Simulation summary

When AuF2 (space group Cmce) is calculated with HSE06+D3(BJ), the calculated electronic band gap is 0.00 eV.